{"compound": "aminated monoclinic HfO2(001), with 3.8 bridging NH2 and 3.8 bridging OH per nm²", "system": "C atom (bonded to 2 C and O) of intact adsorbed hexafluoroacetylacetone (enol), coverage 0.95 per nm²", "method": "PBEsol ΔSCF on r²SCAN+rVV10 geometries", "remark": "its lab check passed, but had no case like this; the surface is metastable, as it has a lower form; at best metastable, as a reacted form is lower; a bond of the surface opens", "BE(C 1s) relative to E_vac of the surface prior to adsorption (single-line experimental calibration) [eV]": 291.16}